At the transition-state theory on RPBE//r2SCAN+rVV10 level, the reaction O-SnBr3* + NH3 → O-SnBr2(NH2)* + HBr (co-reactant's ligand exchange; following O-H* + SnBr4 → O-SnBr3* + HBr; the grafted Sn is bonded to one O of the surface) on (101) surface of α-cristobalite SiO2 with 4.9 Q³ silanols per nm² (1.63 nm² supercell) (remark: r2SCAN+rVV10 missed its lab check on barriers) shows a decadic logarithm of the rate of passage over the barrier (s⁻¹ per empty site) starting from gas at 1 Torr and 200 °C of -5.7, a decadic logarithm of the rate of passage over the barrier (s⁻¹ per empty site) starting from gas at 1 Torr and 300 °C of -4.6, a decadic logarithm of the rate of passage over the barrier (s⁻¹ per empty site) starting from gas at 1 Torr and 400 °C of -3.7, a log10 k for the surface reaction of the adsorbed reactant (k in s⁻¹, 100 °C) of -2.9, a log10 k for the surface reaction of the adsorbed reactant (k in s⁻¹, 200 °C) of 0.3 and a log10 k for the surface reaction of the adsorbed reactant (k in s⁻¹, 300 °C) of 2.4. According to transition-state theory on rev-vdW-DF2//r2SCAN+rVV10, the etch step (*Ge)2(*GeH)Ge• + CH3F(g) → (*Ge)2(*GeH)GeF + CH3(g) (the dangling bond taking F from CH3F) on H/Ge(100)-(2×1) with H-Ge-Ge-H dimers (1.28 nm² surface cell) (remark: r2SCAN+rVV10 missed its lab check on barriers; semilocal DFT tends to lower or remove radicals' barriers) has a log base 10 of the number of barrier crossings per second per open site from the gas at 25 °C and 1 Torr of -7.5, a log base 10 of the number of barrier crossings per second per open site from the gas at 250 °C and 1 Torr of -2.4, a log base 10 of the number of barrier crossings per second per open site from the gas at 600 °C and 1 Torr of 0.5, a log₁₀ of the surface reaction rate constant k (s⁻¹) from the adsorbed state at 25 °C of -1.2 and a log₁₀ of the surface reaction rate constant k (s⁻¹) from the adsorbed state at 250 °C of 4.9.